Mg2YAu (Cmcm), (010) surface, 15.2 Å film | BEEF-vdW | D(E) averaged from about 0.2 eV below to about 0.2 eV above EF: 0.630 states/eV per atom
SnPb4STe4 (Cm, No. 8) | PBEsol | shortest interatomic distance d_min: 2.919 Å
NiAg3Cu2Al8 (Pm) | EAM (force field) (remark: doubtful: it relaxed to a cell whose proportions differ from the given one's by over 8%) | Voigt–Reuss–Hill shear modulus: 35.43 GPa | Young's modulus (Voigt–Reuss–Hill average): 95.87 GPa | max. Γ phonon freq. (computed cell): 312.4 cm^-1 | ΔH_mix relative to Ag2CuAl4 (R3m) and Ni2CuAl4 (R3m): 4.903 meV per atom | ν (Hill average): 0.353 | polycrystalline longitudinal sound velocity: 5.338 km/s
SnZnCSe (I2_12_12_1, No. 24), As at the Se position, 25% As doping | r2SCAN | D(E) averaged from about 0.4 eV below to about 0.4 eV above EF: 0.240 states/eV per atom
ordered Ga0.4Al0.6As (Cm, No. 8), (010)-oriented surface, film thickness 8.0 Å | r2SCAN | γ_surf: 0.79 J m⁻²
BiTi4N2S (P-6m2, No. 187), Sn at the Ti position (site 1 of 2), substituted fraction x = 1/16 | r2SCAN | substitutional energy: 6.21 eV
Al2Sr3O6 (I4/mmm, No. 139) | PBEsol+D3(BJ) | hole conductivity effective mass (directional harmonic mean): 1.055 m_0
Pt3Ru3MoTa (P-6m2, No. 187), Fe at the Ru position, substituted fraction x = 1/9 | r2SCAN | substitutional energy: 0.47 eV
perovskite FeSrO3, Ge at the Fe position, 25% Ge doping | r2SCAN | a-axis length: 3.829 Å | average distance from the dopant site to its 6 nearest neighbors: 1.898 Å | relative change in mean atomic volume: 0.179 %
ordered Cd0.8Zn0.2S (Cm, No. 8) | r2SCAN | a-axis length: 7.064 Å | lattice parameter b: 4.078 Å | lattice parameter c: 16.95 Å
CrB-type NbB, Ir at the Nb position, substituted fraction x = 1/14 | r2SCAN+SOC | D(E) averaged from about 0.4 eV below to about 0.4 eV above EF: 0.311 states/eV per atom
Zn2Cd3MgO6 (Cm, No. 8), Ni at the Zn position (site 1 of 2), substituted fraction x = 1/4 | r2SCAN0 | net spin magnetic moment per cell: 2 Bohr magnetons | largest local spin magnetic moment μ_spin: 1.744 Bohr magnetons
Ti3CAsN (P-3m1), neutral Ti vacancy (next to 3 C), 48-atom cell | PBEsol | D(E) averaged from about 0.4 eV below to about 0.4 eV above EF: 0.407 states/eV per atom
Ni3Pt3Co, (010) thin film, slab thickness of about 7 Å, indexed in the ordered cell, Pt atoms nearest the surface replaced with Au | PBEsol | mean nearest-neighbour distance: 2.480 Å | vertical height h between the lowest and highest atoms: 6.155 Å | nearest-neighbour separation between a substitutional atom and the host film: 2.579 Å
AuLaBa2 (P4mm, No. 99), Cd at the Au position, substituted fraction x = 1/8 | AM05 | D(E) averaged from about 0.4 eV below to about 0.4 eV above EF: 1.207 states/eV per atom
Sr2Pd (I4/mcm), (100) surface, 11.1 Å film | HISS | D(E) averaged from about 0.2 eV below to about 0.2 eV above EF: 0.429 states/eV per atom
IrMnSrP2 (I-4m2, No. 119), (100)-oriented surface, film thickness 3.9 Å | r2SCAN+SOC | workfunction: 4.48 eV
Rh3Ti2Y (P4/mmm, No. 123) | PBEsol | average volume per atom: 16.0 Å³ per atom
ZnMgCu7Ca3 (R3m, No. 160) | MACE-MPA-0 (machine-learned potential) | polycrystalline shear wave velocity: 2.152 km/s | θD from the mean sound velocity: 276.6 K
AuMg7 (Fm-3m, No. 225), neutral antisite Au on the Mg sublattice (next to 2 Au and 10 Mg), 64-atom simulation cell, Au-rich chemical potentials | OFR2 (remark: doubtful: it includes the strain energy of another functional's geometry) | energy of formation: -1.11 eV
CaRb2Cl2I2 (I4/mmm, No. 139), (100)-oriented surface, film thickness 5.3 Å | r2SCAN | electron affinity χ: 1.28 eV
CuPd2Pt (Cmcm, No. 63), (110)-oriented surface, film thickness 10.8 Å | HSE12s | workfunction: 5.00 eV
MnBaCO3F2 (P6_3/m, No. 176), Sr at the Ba position, substituted fraction x = 1/6 | r2SCAN | net spin magnetic moment per cell: 30 Bohr magnetons | largest local spin magnetic moment μ_spin: 4.305 Bohr magnetons
ZrMgO3 (R-3, No. 148), (11-20)-oriented surface, film thickness 5.3 Å | r2SCAN | γ_surf: 1.21 J m⁻²
NdTeCl, (001) thin film, roughly 8 Å in thickness, outermost Te sites occupied by S | PBEsol+SOC | electron affinity χ: 5.31 eV
CuNiZr4 (I422, No. 97), Ta at the Zr position, substituted fraction x = 1/16 | HSE06 (remark: doubtful: the cells may differ in a second way, such as a distortion that only some of them made, so their differences needn't come from the stated change) | substitutional energy: 0.39 eV
PtLi2F6 (P4_2/mnm, No. 136), (100)-oriented surface, film thickness 4.6 Å | PBEsol | electron affinity χ: 6.98 eV
BaRu2BP (I4mm), neutral O interstitial, 25-atom cell, from the pure elements | PBEsol | energy of formation: -3.52 eV
Au2Cu3InSn6 (P-3m1), neutral Sn vacancy (site 2 of 3), 36-atom cell, from the pure elements | SOGGA11 (remark: doubtful: it includes the strain energy of another functional's geometry) | energy of formation: 1.42 eV
LaSrNaF6 (P3, No. 143), O at the F position (next to 8 F, 1 La, 1 Na and 2 Sr), 16.7% O doping | HSE06 | calculated largest Eg near the Fermi energy: 3.889 eV | calculated gap between the highest occupied and lowest unoccupied levels: 3.534 eV | net spin magnetic moment per cell: 1 Bohr magnetons | largest local spin magnetic moment μ_spin: 0.915 Bohr magnetons
AlNaSe2 (I-42d, No. 122) | r2SCAN | E_form: -1.23 eV atom⁻¹
Cr3V (Cmcm, No. 63), (001)-oriented surface, film thickness 6.0 Å | HSE06 (remark: doubtful: it includes the strain energy of another functional's geometry) | γ_surf: 3.75 J m⁻²